PBEsol predicts that Sn2SiGeO8 (Pmmm) (remark: doubtful: the cell and its end members may not have kept one structure) has a ΔH$_{mix}$ relative to SnGeO$_{4}$ (Pmmm) and SnSiO$_{4}$ (Pmmm) of -2.725 meV/atom.